First-principles data

(11-20) NbIO6 surface (R-3) by band alignment in G0W0 (on r2SCAN's bands) => ionization energy (G0W0) 9.37 eV, one-shot GW electron affinity at the most stable facet 6.01 eV
TmS2 (P21/c) by r2SCAN => mean atomic volume 19.4 Å³/atom
Ba in Al18Ga18N36 by HSE06 level and multiphonon plus radiative capture, with detailed balance => temperature of the DLTS peak 829 K
PdSnF8 (C2) by rev-vdW-DF2 => crystallographic density Dx 4.80 g/cm^3, energy relative to competing phases 31 meV atom⁻¹
ordered Cs0.5Li0.5ZrS2 (R-3m) by PBE => ΔEf -1.50 eV per atom
GaSb, doped with 10^16.1 cm⁻³ Zn, grown at 700 °C with anion share 0.75 and 10^−1 bar of hydrogen, annealed at 400 °C by VASP (PBEsol) => log10 p (cm^-3) 19.36, thermal ionisation energy of the acceptor 0.0105 eV, log₁₀(solubility/cm⁻³) 20.75, supersaturation Δμ -1.41 eV
BaAl2Ge2 (I4/mmm) by PBE => crystallographic density Dx 4.70 g/cm^3, energy relative to competing phases 7 meV atom⁻¹, cohesive energy per atom 3.65 eV per atom, density of states at the Fermi energy 0.20 per eV per atom
LaMg2 (Fd-3m) by LDA => crystallographic density Dx 3.96 g/cm^3, density of states at the Fermi energy 0.85 per eV per atom [observed: density 3.677 g/cm³]
AcNiGe2 (Cmcm), (110) surface, no spin by r2SCAN => surface energy 1.11 J/m2
Mg3Pd13Sb2 (P4/mmm) by r2SCAN => calculated band gap Eg 0.00 eV
LaMgPt (P-62m) by r2SCAN => ΔEf -0.96 eV per atom
PtPb4 (P4/nbm) by r2SCAN => ΔEf -0.17 eV per atom